Computed values

| Compound | Space group | Case | Method | Remark | Result |
|---|---|---|---|---|---|
| InGaZnO4 | P2/m | Sn–Li defect pair (SnIn–LiZn), cation-ordered model, 6-fold O-coordinated In site, mean neighbour distance 2.19 Å, spin moment 1 μB at charge +1 and 0 μB at charge 0, higher-energy local minimum at charge +1 | DD-r²SCAN + one-dimensional multiphonon theory with HSE06 coupling | the pair isn't bound at some charges; other routes probably dominate; such values missed their lab check badly, and real capture can be far faster | σn(T = 300 K) for direct multiphonon capture of an electron at a defect of charge +1 7.9e-24 cm² |
| HfO2 | Pca21 | H–Al defect pair (H(i)–Al(Hf)), charge -1, spin 1/2, about C1 symmetry, nucleus: H with 1 O at 0.98 Å and 1 Hf at 2.38 Å, part of the defect, 2.74 Å from the atom with the most spin | DFT-HSE06 | this charge is never the stable one; the electron may be partly the host's own | weakest principal component of the ¹H hyperfine interaction 18.0 MHz; ¹H hyperfine parameter A2 (principal values ordered by magnitude) 18.9 MHz; ¹H HFC Azz (principal value of largest magnitude) 23.3 MHz |